Simulation summary

Si2Te3 in P-31m, +1.5% shear strain between [1-100] and [11-20] by r²SCAN+rVV10 -> N(E) within ~0.2 eV of E$_F$ 0.351 states/eV per atom, energy difference ΔE with respect to the unstrained lattice 0.553 meV per atom, shear stress 0.408 GPa
Co$_2$HfP$_2$ in P$\bar{3}$m1, no. 164 by PET-OMat-S (machine-learned potential) -> Voigt–Reuss–Hill shear modulus 75.88 GPa, Young's modulus E in the Hill approximation 199.2 GPa, elastic stiffness constant C$_{11}$ 260.8 GPa, elastic stiffness constant C$_{12}$ 129.1 GPa, elastic stiffness constant C$_{13}$ 135.8 GPa, elastic stiffness constant C$_{33}$ 271.6 GPa
Ge$_2$Ni$_2$PdW in P4mm, no. 99 by r²SCAN -> formation energy from the elements -0.10 eV atom⁻¹
La4In3 in R-3 by optB88-vdW -> N(E) within ~0.4 eV of E$_F$ 1.173 states/eV per atom
B$_4$Mo$_3$Pt in Pmmm, no. 47 by PET-OMat-S (machine-learned potential) -> V/N 10.5 Å³ per atom
CuGaHg$_2$S$_4$ in Aem2, no. 39 by SevenNet-l3i5 (machine-learned potential) -> K$_0$ 60 GPa
BaMn$_4$P$_4$Y in P4/mmm, no. 123 by LDA (remark: doubtful) -> S-wave velocity of the polycrystalline material 3.311 km/s, Debye temperature from elastic constants 440.2 K
Fe$_2$Mo in P6$_3$/mmc, no. 194, -0.75% (11$\bar{2}$0) biaxial strain by PBEsol -> V/N 11.6 Å³ per atom
CoNbRu$_3$Ti$_3$ in Amm2, no. 38 by r²SCAN -> formation energy from the elements -0.62 eV atom⁻¹
R-niobium(V) oxide, under uniaxial strain of +1.2% in the [001] direction by HSE06 -> calculated lowest direct band-gap energy E$_{dir}$ 4.569 eV, hole eff. mass (directional harmonic avg.) 1.905 m₀, energy difference ΔE with respect to the unstrained lattice 0.961 meV per atom, uniaxial stress (tension positive) 2.114 GPa [lab value: unstrained Nb2O5 (orthorhombic, Pbam): band gap = 3.5 eV]
Al$_2$Co$_3$Cu in P3m1, no. 156, at 4.5 GPa by GAM (remark: doubtful) -> V/N 12.0 Å³ per atom
Sn5S2Se2Te in R3m by r²SCAN -> formation energy from the elements -0.37 eV atom⁻¹
La2Pt3Ag3 in Amm2, +3.6% biaxial strain in the (001) plane by WC -> N(E) within ~0.2 eV of E$_F$ 0.510 states/eV per atom
AsN$_9$ in R$\bar{3}$, no. 148 by r²SCAN+D3(BJ) -> hole eff. mass (directional harmonic avg.) 3.208 m₀
Al$_5$As$_7$Ga$_3$P in Pm, no. 6, uniaxial [001] strain of +1.6%, laterally clamped by GFN1-xTB (tight binding) -> energy difference ΔE with respect to the unstrained lattice 2.009 meV per atom, uniaxial stress (tension positive) 1.769 GPa
Br$_4$CsInK$_2$ in I4/mmm, no. 139 by HSE06 -> electron effective mass 0.52 m₀
GeSe$_4$SrZn in Ama2, no. 40 by GLLB-SC -> electron effective mass 0.45 m₀
Sn$_2$Sr$_3$Zn$_2$ in Immm, no. 71 by r²SCAN -> formation energy from the elements -0.60 eV atom⁻¹
NaBeAs in P63/mmc, +1% biaxial strain in the (10-10) plane by PBEsol -> energy difference ΔE with respect to the unstrained lattice 0.939 meV per atom, average in-plane normal stress (+ tensile, − compressive) 1.058 GPa
Cs2NaVClF5 in I4mm by PBEsol -> highest spin magnetic moment among all atomic sites 1.778 μ_B
BrCN in Pmmn, no. 59, at the lattice parameters of CClN by HISS -> calculated lowest direct band-gap energy E$_{dir}$ 6.851 eV
BaSSe$_2$V in Amm2, no. 38, spin-polarized, FM by r²SCAN -> V/N 24.5 Å³ per atom
InNb$_3$Ru$_4$ in R$\bar{3}$m, no. 166, -0.75% (0001) biaxial strain by r²SCAN -> V/N 15.8 Å³ per atom
Hg$_4$Pd$_2$Y$_3$ in C2/m, no. 12 by r²SCAN -> average distance from the Hg site to its 3 nearest neighbors 2.784 angstrom